Simulation summary

the reaction Sc(Me-amd)Cp2(g) + 5/2 [AlI3]2(g) + 6 H2(g) → Al3Sc(s) + 2 AlCp(g) + CH3NCCH2(g) + HCN(g) + 15 HI(g) (Me-amd: N,N'-dimethylacetamidinate) was studied in RPBE//rev-vdW-DF2 (remark: this method missed its lab check, putting depositions too far uphill), where its electronic reaction energy equals 21.15 eV, its reaction free energy with each gas at 1 bar (200 °C) equals 13.29 eV, its reaction free energy with each gas at 1 bar (300 °C) equals 11.88 eV and its reaction free energy with each gas at 1 bar (400 °C) equals 10.48 eV.

Within optB88-vdW//rev-vdW-DF2, the reaction Ir(CH2CHCH2)(CO)3(g) + 1/4 N2H4(g) → Ir(s) + 3/2 C2H2(g) + 3 CO(g) + 3/2 H2(g) + 1/4 N2(g) (remark: this method missed its lab check, putting depositions too far uphill) is found to have an electronic reaction energy of 5.07 eV, a reaction free energy with each gas at 1 bar (200 °C) of 1.16 eV, a reaction free energy with each gas at 1 bar (300 °C) of 0.47 eV and a reaction free energy with each gas at 1 bar (400 °C) of -0.22 eV.

Within rev-vdW-DF2, the reaction Rh(acac)3(g) + 3/2 chd(g) → Rh(s) + 3 Hacac(g) + 3/2 C6H6(g) (Hacac: acetylacetone (enol), acac: acetylacetonate, chd: 1,3-cyclohexadiene) (remark: this method missed its lab check, putting depositions too far uphill) is found to have an electronic reaction energy of -1.11 eV, a reaction free energy with each gas at 1 bar (200 °C) of -2.93 eV, a reaction free energy with each gas at 1 bar (300 °C) of -3.27 eV and a reaction free energy with each gas at 1 bar (400 °C) of -3.61 eV.

Within r²SCAN+rVV10//rev-vdW-DF2, the reaction Ru(dmbd)(CO)3(g) + 2 CH3CH2OH(g) → Ru(s) + 2 CH3CHO(g) + 2 CH3CCH(g) + 3 HCHO(g) (dmbd: 2,3-dimethylbutadiene) (remark: this method missed its lab check, putting depositions too far uphill) is found to have an electronic reaction energy of 7.86 eV, a reaction free energy with each gas at 1 bar (200 °C) of 4.17 eV, a reaction free energy with each gas at 1 bar (300 °C) of 3.52 eV and a reaction free energy with each gas at 1 bar (400 °C) of 2.87 eV.